K2AsS3 [C2/m] / r2SCAN+rVV10 / hole mass along the b-axis 2.3 m_0 / hole band mass in a direction inclined at 8° to [001] 2.7 m_0 / hole effective mass at 8° from the a* axis 8.2 m_0
orthorhombic Y2Ir3Si5 [Ibam] / DFT (r2SCAN) / elastic tensor component C44 93.5 GPa / elastic tensor component C55 46.2 GPa / elastic tensor component C66 93.0 GPa
La2Ga3Ge [P-6m2] / DFT (r2SCAN) / color coordinate L* 75 / CIE 1976 a* coordinate 3 / b* 1 / C* value in CIELAB color space 4
orthorhombic Ba2PtCuAl4 [Amm2] / DFT (r2SCAN) / σ_abs/V for a small spherical nanoparticle in water at λ = 400–700 nm 23 μm²/μm³ / σ_abs/V for a small spherical nanoparticle in water at λ = 700–1350 nm 7.5 μm²/μm³
orthorhombic InBi [Immm] / r2SCAN+rVV10 / hyperbolic spectral bandwidth Δ(ħω) 0.00 eV / average interband dielectric loss factor ε″ over the 800–2500 nm band 35
NiSn2Te2F2 [P-4m2], 119Sn Mössbauer spectrum / DFT (r2SCAN) / tin isomer shift referenced to SnO2 or CaSnO3 3.99 mm/s / quadrupole splitting ΔEQ of Sn -0.57 mm/s / principal EFG component Vzz at the Sn site 6.66 ×10²¹ V/m² / Sn quadrupolar asymmetry parameter ηQ 0.44
monoclinic CsTlTcBr6 [C2] / hybrid DFT (HSE06) / theoretical smallest direct gap 2.31 eV
tetragonal ordered Sr2Ga0.5Al0.5 [P4/mmm] / DFT (r2SCAN) / worst-axis ρ0λ 81.5 ×10⁻¹⁶ Ω m² / degree of spin polarization of the current 1 %
Y2Ru3Cu [R-3m] / DFT (r2SCAN) (remark: metallic, and in good metals electrons carry most of the heat) / electronic contribution to the thermal conductivity (WF law, PBEsol, 300 K) 13 W m-1 K-1 / bulk/shear modulus ratio 4.51 / speed of sound (longitudinal) 4.68 km/s / transverse elastic wave velocity vt 1.94 km/s / average elastic wave velocity vm 2.19 km/s / Debye characteristic temperature 252 K / κ_min 0.71 W m-1 K-1
triclinic Na2AgCeCl8 [P-1] / r2SCAN+rVV10 shifted to the HSE06 gap / refractive index in the long-wavelength limit 1.99 / electronic contribution to the dielectric constant 3.96 / real part of the complex refractive index at 589 nm 1.96 / double refraction at long wavelengths 0.351 / birefringence value (Δn) at λ = 589 nm 0.491 / absorption threshold for vertical transitions at α = 1 μm⁻¹ 1.64 eV
Sc5IrAu4 [P4/mmm] / DFT (r2SCAN) / wavelength of the reflectance dip 480 nm / reflectance at the dip 25 %
V4Mn3Co [Pmmm] / DFT (r2SCAN) / elastic tensor component C44 102 GPa / elastic tensor component C55 91.6 GPa / elastic tensor component C66 103 GPa
tetragonal SrMg4Ge2 [P42/mnm] / DFT (r2SCAN) / free-carrier plasma energy without interband screening 2.96 eV / lowest principal unscreened plasma frequency 2.59 eV / energy of the lowest plasmon mode 12.57 eV / solar absorptance αs (opaque) 45 % / daylight transmittance of a 10 nm film 17 % / hyperbolic spectral bandwidth Δ(ħω) 0.00 eV
monoclinic TaW3 [Cm] / DFT (r2SCAN) / elastic tensor component C44 120 GPa / elastic tensor component C55 116 GPa / elastic tensor component C66 147 GPa / elastic tensor component C15 0.9 GPa / elastic tensor component C25 0.0 GPa / elastic tensor component C35 0.7 GPa
monoclinic Ca2Ir2Si [C2/c] / DFT (r2SCAN) / average Bader volume per Ca atom 13.7 Å3 / average Bader volume per Ir atom 29.3 Å3 / average Bader volume per Si atom 14.9 Å3
monoclinic Ho2Si4CN6 [P21/c] / hybrid DFT (HSE06) (remark: 4f levels left out) / theoretical smallest direct gap 4.46 eV
hexagonal ScNbRh6 [P-6m2] / DFT (r2SCAN) / occupation n_3d per Sc atom 1.8 / Sc 3d-band center vs. EF (occupied states) -2.64 eV / occupation n_4d per Nb atom 4.0 / Nb 4d-band center vs. EF (occupied states) -3.04 eV / occupation n_4d per Rh atom 8.2 / Rh 4d-band center vs. EF (occupied states) -2.84 eV
monoclinic C2H5ClN4 [P21/c] / r2SCAN+rVV10 shifted to the HSE06 gap / absorption threshold for vertical transitions at α = 1 μm⁻¹ 5.60 eV / theoretical absorption onset energy minus bandgap 0.04 eV / absorption threshold for vertical transitions at α = 10 μm⁻¹ 6.13 eV / linear absorption coefficient (direct transitions, 589 nm) 0.00 per μm / limiting efficiency of a 0.5-micrometre-thick solar cell based on the direct absorption spectrum 0.0 %
cubic CuPd5Te8 [F-43m] / r2SCAN+rVV10 / Bader partial charge averaged over Cu sites 0.18 e / Bader partial charge averaged over Pd sites -0.15 e / Bader partial charge averaged over Te sites 0.07 e
tetragonal Y3Ga2Ge3 [I4cm] / DFT (r2SCAN) / ε2 at 0.5 eV excluding the intraband (Drude) term 48 / ε2 at 0.75 eV excluding the intraband (Drude) term 42 / ε2 at 1 eV excluding the intraband (Drude) term 40 / ε2 at 1.25 eV excluding the intraband (Drude) term 33 / ε2 at 1.5 eV excluding the intraband (Drude) term 27 / ε2 at 2 eV excluding the intraband (Drude) term 23
orthorhombic Ag2SnTe3 [Imm2] / r2SCAN+rVV10 / worst-axis ρ0λ 499 ×10⁻¹⁶ Ω m²
IrF3 [Fd-3m], 193Ir Mössbauer spectrum / DFT (r2SCAN) / Ir Mössbauer isomer shift with respect to iridium metal -3.17 mm/s
tetragonal Ca2Ni4PtAs3 [P-4m2] / DFT (r2SCAN) / plasma energy ħω_p 3.99 eV / rms electron group velocity at EF 3.77 ×10⁵ m/s / product of resistivity and mean free path 12.0 ×10⁻¹⁶ Ω m² / plasma frequency along the direction where it is lowest 2.64 eV / maximum plasma energy ħω_p 4.52 eV / resistivity × MFP along the best axis 9.53 ×10⁻¹⁶ Ω m²
monoclinic C16H15FN2Pd [C2/c] / hybrid DFT (HSE06) / theoretical smallest direct gap 3.83 eV / theoretical E_gap with SO coupling 3.78 eV